Computed values

formula, space group, system, theory, result, lab value
Dy-Fe-Pb compound DyFePb, #62, -, PBE, unit-cell parameter a 7.381 angstrom; b lattice parameter 4.677 angstrom; lattice constant c 7.813 angstrom, -
tungsten molybdenum telluride (WMoTe₄), -, free-standing 2D crystal, r2SCAN, unit-cell parameter a 3.499 angstrom; b lattice parameter 6.322 angstrom; average nearest-neighbor distance ⟨dNN⟩ 2.743 angstrom; vertical height h between the lowest and highest atoms 4.123 angstrom, -
Ca2Ni3O5, Immm, -, PBE+U, unit-cell parameter a 3.134 angstrom; b lattice parameter 4.033 angstrom; lattice constant c 18.34 angstrom, -
Co-Ni-Cu compound CoNiCu₂, #99, -, LDA, unit-cell parameter a 2.447 angstrom; lattice constant c 6.992 angstrom; calculated density 9.703 g/cm³; average nearest-neighbor distance ⟨dNN⟩ 2.413 angstrom; min. Cu–1NN distance 2.447 angstrom; longest center-to-vertex distance in the Cu coordination polyhedron 2.499 angstrom, -
Fe4PtNi3, C2/m, -1% biaxial strain in the (001) plane, PBEsol, unit-cell parameter a 8.729 angstrom; b lattice parameter 5.002 angstrom; lattice constant c 4.417 angstrom; calculated density 10.90 g/cm³; average nearest-neighbor distance ⟨dNN⟩ 2.476 angstrom; min. Pt–1NN distance 2.501 angstrom, -
AgAlSb₂Te₅, #156, -, r²SCAN+rVV10, unit-cell parameter a 4.196 angstrom; lattice constant c 17.03 angstrom; calculated density 6.501 g/cm³; average nearest-neighbor distance ⟨dNN⟩ 2.924 angstrom, -
indium gallium nitride (InGaN₂), #156, -, PBEsol, unit-cell parameter a 3.354 angstrom; lattice constant c 16.50 angstrom; calculated density 6.585 g/cm³; average nearest-neighbor distance ⟨dNN⟩ 2.015 angstrom; min. N–1NN distance 1.924 angstrom; longest center-to-vertex distance in the N coordination polyhedron 2.174 angstrom, -
Cl₆TeTl₂, #225, -, LDA, unit-cell parameter a 9.708 angstrom; calculated density 5.438 g/cm³; average nearest-neighbor distance ⟨dNN⟩ 2.712 angstrom; min. Te–1NN distance 2.506 angstrom; longest center-to-vertex distance in the Te coordination polyhedron 2.506 angstrom, a = 10.11 Å (K2PtCl6 type)
Ga₂O₅Si, #62, -, PBE, unit-cell parameter a 8.023 angstrom; b lattice parameter 5.990 angstrom; lattice constant c 7.805 angstrom; calculated density 4.383 g/cm³; average nearest-neighbor distance ⟨dNN⟩ 1.721 angstrom; min. Ga–1NN distance 1.805 angstrom, -
HoCo9In2, P4/mbm, -, PBE, unit-cell parameter a 8.218 angstrom; lattice constant c 4.855 angstrom, -
CuAu-ordered AlAs₂Ga, #115, (110)-plane biaxial strain: +3%, PBE, unit-cell parameter a 4.068 angstrom; lattice constant c 5.908 angstrom; calculated density 4.194 g/cm³; average nearest-neighbor distance ⟨dNN⟩ 2.511 angstrom; min. Ga–1NN distance 2.519 angstrom; longest center-to-vertex distance in the Ga coordination polyhedron 2.519 angstrom, -
yttrium scandium antimonide (YScSb₄), #38, -, PBE, unit-cell parameter a 4.393 angstrom; b lattice parameter 4.314 angstrom; lattice constant c 16.52 angstrom; calculated density 6.587 g/cm³; average nearest-neighbor distance ⟨dNN⟩ 3.117 angstrom; min. Sc–1NN distance 3.131 angstrom, -